Within PBEsol on HSE06 geometries, a complex of a substitutional boron dopant and manganese at an interstitial site (B_Si–Mn_i) in Si-I (charge +1, spin 5/2, about C3v symmetry, nucleus: Mn with 1 B at 2.21 Å and 9 Si at 2.48 to 2.82 Å, part of the defect and with the most spin) is found to have a net spin within the atom's Voronoi cell of 3.263 electrons.